Computed values

Q: What does r²SCAN give for ZnTa$_{2}$O$_{6}$ (space group Pbcn) (remark: without LO-TO splitting)?
A: The ω$_{max}$(Γ) is 890 1/cm.

Q: What does r²SCAN give for L10 PdZn?
A: The ħω_p,a is 6.4 eV and the ω$_{p}$ (E ∥ c) is 9.2 eV.